Calculated properties

## La2IrPt3Sn4 (P-4m2)
r2SCAN meta-GGA results
real part of the dielectric constant at a wavelength of 633 nm: -0.17
Im(ε) at 633 nm: 15